Task: estimate the rev-vdW-DF2//r²SCAN+rVV10 result for the etch step *RuF4 + *F → RuF5(g) (the Ru is an adatom, and takes F from the terrace) on Ru(10-10) with 4.4 F per nm² on its terrace (0.92 nm² cell) (remark: not checked against measurements; a structure isn't fully relaxed; its electronic state is in doubt; other bonds change too; r2SCAN+rVV10's magnetism here may be an artefact; the open-shell product is less sure).
Answer: reaction energy (to the separated products) 5.51 eV, desorption energy of the gaseous product 5.36 eV and desorption energy of the gaseous product (from its lowest adsorbed form found) 5.07 eV

Task: estimate the optB88-vdW//rev-vdW-DF2 result for the splitting of surface-bound MoO2Br2 into surface-bound MoOBr2 and one oxygen adatom on the molybdenum/silicon-terminated (110) face of tetragonal MoSi2 (remark: this method puts whole depositions too far uphill).
Answer: reaction energy (each species adsorbed separately) -0.37 eV

Q: What does RPBE//rev-vdW-DF2 give for the reaction Al(dmap)* → Al* + dmap* on Al/Cu-terminated η2-CuAl(001) (axes b < c < a) (dmap: 1-dimethylamino-2-propoxide) (remark: this method puts whole depositions too far uphill)?
A: The reaction energy (each species adsorbed separately) is 0.45 eV.

Q: What does rev-vdW-DF2 give for the reaction CHCCH(O)CHCCH* → CHCCHCH(O)CC* + H* on Rh(100) (remark: not checked against measurements)?
A: The reaction energy (each species adsorbed separately) is 0.24 eV.

Q: What does r²SCAN+rVV10//rev-vdW-DF2 give for the reaction N2O* → N2* + O* on Ir(111) precovered with 2.9 PF3 per nm² (1.03 nm² cell) (remark: not checked against measurements)?
A: The reaction energy (each species adsorbed separately) is -2.33 eV.

Task: estimate the optB88-vdW//rev-vdW-DF2 result for the reaction of adsorbed Ta(CH3O)4N with adsorbed H to form adsorbed Ta(CH3O)3N and CH3OH on the N-terminated (10-11) surface of ε-TaN (remark: this method puts whole depositions too far uphill).
Answer: reaction energy (each species adsorbed separately) 0.67 eV

Task: estimate the r²SCAN+rVV10//rev-vdW-DF2 result for the reaction Zr(CH3CH(CH2)CH3)Cp2Cl* → ZrCp2Cl* + CH3CH(CH2)CH3* on Al-terminated D023-ZrAl3(110) (remark: this method puts whole depositions too far uphill).
Answer: reaction energy (each species adsorbed separately) -0.68 eV

Q: What does RPBE//rev-vdW-DF2 give for cyclo[CH2CH2CH2CH2CH2]* → cyclo[CH2CH2CH2CH2CH]* + H* on the Al-terminated (10-11) surface of Ni2Al3 (remark: not checked against measurements)?
A: The reaction energy (each species adsorbed separately) is -0.24 eV.

Task: estimate the r²SCAN+rVV10 result for the reaction B-O + CH3OH → B-OCH3 + H-O of one molecule with one B-O bond in B- and P-doped silica glass with B:P:Si = 3:2:14 (simulated as Si28B6P4O75) (lowest value found among bonds of this type) (remark: this method missed its lab check on reaction energies; the glass is a bond-switching model).
Answer: reaction energy (from the free gas and the empty glass, negative if favourable) -0.95 eV

Task: estimate the optB88-vdW//rev-vdW-DF2 result for splitting of chemisorbed CH3CH(CH3)CH3 into adsorbed CH3CH(CH2)CH3 and a hydrogen adatom on Al-terminated NiAl(100) (remark: not checked against measurements).
Answer: reaction energy (each species adsorbed separately) -0.61 eV

Task: estimate the r²SCAN+rVV10 result for the reaction Si-Si + CH3OH → Si-OCH3 + H-Si of one molecule with one Si-Si bond in hydrogenated amorphous silicon carbide (a-SiC:H, 42 at.% H, Si40C44H60 cell) (2.4 Å bond (chosen for low TS and low product), Si attacked with 3 C and 1 Si neighbours, leaving Si with 3 C and 1 Si neighbours at 96°, 101° and 118° to the bond) (remark: this method missed its lab check on reaction energies; the glass is a bond-switching model).
Answer: reaction energy (from the free gas and the empty glass, negative if favourable) -0.40 eV

Task: estimate the optB88-vdW//rev-vdW-DF2 result for the Langmuir–Hinshelwood step MoI* + H* → Mo* + HI* on Si-terminated Mo5Si3(110) (remark: this method puts whole depositions too far uphill).
Answer: reaction energy (each species adsorbed separately) 2.62 eV